Crystal; Space group; Case; Theory; Remark; γ_surf [J/m2]
Ba2TaAs3; No. 63; (1 0 0)-oriented surface, film thickness 6.4 Å; SG4; doubtful: it includes the strain energy of another functional's geometry; 0.59
Pd2Al; No. 62; (0 0 1)-oriented surface, film thickness 11.7 Å; MEAM (force field); -; 1.67
Cs2VF4; I4/mmm; (100) surface, 10.6 Å film; GGA-PBEsol; not the ground state; 0.38
Cs2TlSb; No. 11; (0 1 0)-oriented surface, film thickness 4.7 Å; rSCAN; doubtful: it includes the strain energy of another functional's geometry; 0.16
Y2Pd6B; No. 166; (0001)-oriented surface, film thickness 9.3 Å; HSE; doubtful: it includes the strain energy of another functional's geometry; 1.32
Pd8Si2S; C2/m; (110) surface, 11.5 Å film; r²SCAN; -; 1.43
V3Cr2Ru; No. 123; (1 1 0)-oriented surface, film thickness 8.2 Å; HISS; doubtful: it includes the strain energy of another functional's geometry; 3.60
Ta2CN; No. 36; (1 1 0)-oriented surface, film thickness 12.4 Å; r2SCAN+rVV10; -; 3.26
Ag2Cr2SiS6; No. 12; (0 1 0)-oriented surface, film thickness 10.2 Å; r2SCAN+rVV10; "not the ground state; doubtful: it includes the strain energy of another functional's geometry"; 0.89
MgZn2N2; P-3m1; (10-11) surface, 12.8 Å film; HSEsol; doubtful: it includes the strain energy of another functional's geometry; 1.27
Zr2Ni7; No. 12; (0 0 1)-oriented surface, film thickness 6.0 Å; GGA-PBEsol; -; 2.48
NiAgAl2; No. 123; (1 1 0)-oriented surface, film thickness 6.1 Å; MACE-MPA-0 (machine-learned potential); -; 1.13